| Compound | Space group | Case | Theory | Remark | Result |
|---|---|---|---|---|---|
| Ru3NbTi2 | P4/mmm, #123 | - | RPBE | - | N(E) within ~0.2 eV of E_F 0.542 states/eV per atom |
| V2O5 | I4/mmm, #139 | - | RPBE | - | N(E) within ~0.2 eV of E_F 0.291 states/eV per atom |
| HfN | F-43m | - | PBE | - | N(E) within ~0.2 eV of E_F 0.314 states/eV per atom |
| L12 Rh3Hf | - | ε_biax = -1.2% in the (001) plane | PBEsol | - | N(E) within ~0.2 eV of E_F 0.887 states/eV per atom; average Fermi velocity 4.328 10⁵ m/s; total energy per atom referenced to zero strain 4.968 meV atom⁻¹; average in-plane stress (tensile positive) -4.592 GPa |
| SrRu2As2 | I4/mmm | -1% uniaxial strain along [100] | LDA | - | N(E) within ~0.2 eV of E_F 0.340 states/eV per atom; total energy per atom referenced to zero strain 1.069 meV atom⁻¹; uniaxial stress (+ tensile, − compressive) -1.472 GPa |
| ZnOsYLu | F-43m, #216 | - | PBEsol | - | N(E) within ~0.2 eV of E_F 0.535 states/eV per atom; average Fermi velocity 5.328 10⁵ m/s; VRH shear modulus G 44.20 GPa; Hill-averaged Young's modulus 117.3 GPa; elastic tensor component C11 154.3 GPa; elastic tensor component C12 92.56 GPa |
| CoCu3 | Fm-3m, #225 | - | WC | not the ground state | N(E) within ~0.2 eV of E_F 1.480 states/eV per atom; average Fermi velocity 1.696 10⁵ m/s; spin polarization P close to the Fermi level -76.23 %; largest atomic spin magnetic moment 1.451 μ_B |
| PtTiS2Se2 | P3m1, #156 | - | PBE+D3(BJ) | - | N(E) within ~0.2 eV of E_F 0.351 states/eV per atom |
| FeSi | Pm-3m | - | WC | doubtful | N(E) within ~0.2 eV of E_F 0.211 states/eV per atom; average Fermi velocity 2.309 10⁵ m/s |
| Al2Ba3Si2 | Immm, #71 | - | PBE | - | N(E) within ~0.2 eV of E_F 0.509 states/eV per atom |
| TiH2 | Fm-3m | on the lattice of ZrH2 | PBEsol | - | N(E) within ~0.2 eV of E_F 0.732 states/eV per atom; average Fermi velocity 1.646 10⁵ m/s |
| Zr3Hf2C5 | R-3m, #166 | ε_biax = -0.5% in the (10-10) plane | RPBE | - | N(E) within ~0.2 eV of E_F 0.147 states/eV per atom |